Simulation summary

Formula	System	Method	Remark	Tail tilt angle θ from the surface normal [degrees]
Pt(111) (clean surface)	ordered monolayer of the thiol C6H5F9S (R-SH → RS* + ½ H2, R = 1H,1H,2H,2H-perfluorohexyl), 3 molecules/nm², 1 per cell	rev-vdW-DF2	this kind of calculation missed its lab check; such tilts were far too large	53
W(110) (clean surface)	ordered monolayer of the carboxylic acid C7H5F9O2 (R-COOH → RCOO* + ½ H2, R = 1H,1H,2H,2H-perfluorohexyl), 2.36 molecules/nm², 1 per cell	rev-vdW-DF2	this kind of calculation missed its lab check; such tilts were far too large; a carboxylate has bent over, and binds through its carbon too	61
Ag(111) (clean surface)	ordered monolayer of the phosphonic acid C12H27O3P (R-PO(OH)2 → RPO3* + H2, R = dodecyl), 3.47 molecules/nm², 1 per cell	rev-vdW-DF2	this kind of calculation missed its lab check; such tilts were far too large	50
bare tetragonal SrTiO3(001), SrO-ended	ordered monolayer of the phosphonic acid C18H39O3P (R-PO(OH)2 → RPO3H* + H*, R = octadecyl, H* on a surface anion), 3.3 molecules/nm², 1 per cell	rev-vdW-DF2	this kind of calculation missed its lab check; such tilts were far too large; protons moved, so the layer isn't quite the equation's product; includes a rearrangement of the surface	55
Ir(111) (clean surface)	ordered monolayer of the phosphonic acid C11H25O3P (R-PO(OH)2 → RPO3H* + ½ H2, R = undecyl), 5.24 molecules/nm², 1 per cell	rev-vdW-DF2	this kind of calculation missed its lab check; such tilts were far too large	28
Al(111) (clean surface)	ordered monolayer of the thiol C12H26S (R-SH → RS* + ½ H2, R = dodecyl), 3.63 molecules/nm², 1 per cell	rev-vdW-DF2	this kind of calculation missed its lab check; such tilts were far too large	49